amorphous InGaZnO4, In atom (neighbours O at 2.10, 2.12, 2.12, 2.17 and 2.18 Å; nearest metal Ga at 3.26 Å; 2.5 Å from the defect) at interstitial H (charge +1; as a hydroxyl; nearest metals Ga at 2.4 Å, Ga at 2.5 Å, In at 2.5 Å, In at 2.6 Å and Zn at 3.3 Å) by LAK on r2SCAN geometries (remark: such values missed their lab check, which had only other elements; a learned potential made the glass) => quadrupole coupling C_Q of ¹¹⁵In 262 MHz, field-gradient asymmetry η 0.07